(C, Si) pair in the Al₁₂Ga₂₄N₃₆ host; HSE06 with charge correction, and PBE+U band edges corrected to HSE06; trap energy measured from the top of the valence band: 0.6132 eV
ballistically displaced In in GaP subjected to −1% strain; VASP (LDA); displacement threshold T_d: 13.5 eV; Frenkel-pair formation energy E_FP: 5.90 eV; return barrier: 0.419 eV; relaxation volume of the pair: -5.34 Å3
monoclinic Ta₆AsSe₃ in P2₁/m; r²SCAN; net magnetic moment μ: 0.00 μB per atom
Pb dissolved in Al at 110 °C; GGA-PBEsol; E_bind(sol–vac): 0.390 eV; attempt frequency: 1.54 THz
monoclinic Y₂ScO₃Br₃ in C2/m; DD-r2SCANH with spin-orbit coupling; calculated energy band gap: 6.37 eV
cubic BaPtSi in P2₁3, (110) surface plane; r²SCAN; electron work function: 2.08 eV
Cl–Si–O–Si–H dimer structure; GGA-PBE; strain and steric energy: 0.13 eV per dimer
tetragonal LiPb₂Se₆ in I4/mcm; r2SCAN+rVV10; volume per atom: 24.9 Å^3/atom
trigonal Li₂HfN₂ in P3̄m1; r²SCAN; calculated lowest direct bandgap: 3.12 eV
HfO2: the (−111) surface of monoclinic HfO2 with 2 Cl, 2 F and 2 H added, structure a672a1; our DFT code (PBEsol); energy referenced to the starting point: -2.91 eV
tetragonal BaCu₅S₄ in I4̄m2; r²SCAN; net magnetic moment μ: 0.00 μB per atom
Cs2PdBr4F2 in I4/mmm; HSE; calculated lowest direct bandgap: 2.01 eV
orthorhombic Pb₂BiF₇ in Imm2; GGA-PBEsol; volume per atom: 15.3 Å^3/atom
trigonal LiIr₃ in P3̄m1; r2SCAN+rVV10; ρ_calc: 17.49 g/cm³; signed distance to the hull of all other phases (positive above): 191 meV/atom; cohesive energy per atom: 6.07 eV per atom; electronic DOS g(E_F): 1.08 per eV per atom
tetragonal YZrTe in I4/mmm; r2SCAN+rVV10; net magnetic moment μ: 0.00 μB per atom
cubic Cd₂As₂O₇ (cadmium diarsenate) in Fd3̄m; r²SCAN; net magnetic moment μ: 0.00 μB per atom
W2MoC3 in R32, (11-20) surface; RPBE (remark: on the W2Mo side of (11−20), nearest to C and W); RPBE dissociative adsorption energy of N₂ (adjacent fragments): -1.48 eV
TiN: the TiN(001) surface with 1 Cl, 1 O and 1 H added, and 1 Ti removed, structure 6c2e8c; our DFT code (PBEsol); energy referenced to the starting point: 1.64 eV
LiPN2 in Pna21, (010) surface; r²SCAN; ionization energy: 6.34 eV
tetragonal TbNi₂Ge₂ in I4/mmm; r²SCAN (remark: 4f moments left out); net magnetic moment μ: 0.00 μB per atom
tetragonal PbZr₃Si₄O₁₆ in I4̄2d; r2SCAN+rVV10; E_f: -3.10 eV per atom
cubic Ca₃NPo in Pm3̄m, (100) surface plane; r2SCAN+rVV10; E_surf: 0.43 J m-2
Ag₃Pd/Ag(111) under −1% strain at 150 °C; RPBE harmonic vibrations; atop M–CO stretch frequency: 402 1/cm
tetragonal SrNiGa₃ in I4mm; r²SCAN; E_f: -0.46 eV per atom
Al₁₃Ga₂₃N₃₆ doped with calcium; VASP (PBE+U); trap energy measured from the top of the valence band: 0.9247 eV; log10 of the capture coefficient for holes: -6.33 cm³/s; peak temperature in deep level transient spectroscopy: 411 K; PL energy: 2.57 eV
NbBrCl in P-1; HSE06+D3; calculated energy band gap: 0.89 eV
cubic AuInGa in F4̄3m; r2SCAN+rVV10; net magnetic moment μ: 0.00 μB per atom
Ce-doped {Y₇Ca₅}[Mg₅Hf₃](Si₇Al₅)O₄₈; ΔSCF with PBEsol; photon energy of the emitted light: 2.376 eV
NV⁻ in diamond with side Si at (−1.4, +0.4, +1)% strain; our DFT code (PBE, 216 sites); D: 2413 MHz; rhombic zero-field splitting: 195 MHz; isotropic ¹³C hyperfine coupling constant A_iso at C1: 137 MHz
monoclinic MgAu₈ in C2/m, (001) surface plane; r²SCAN; E_surf: 0.83 J m-2
trigonal SrZrTeO₆ in P312; r2SCAN+rVV10; ρ_calc: 5.06 g/cm³; signed distance to the hull of all other phases (positive above): 32 meV/atom; cohesive energy per atom: 5.64 eV per atom
wolframite-type gallium orthotantalate, (010) surface plane; r²SCAN; E_surf: 0.91 J m-2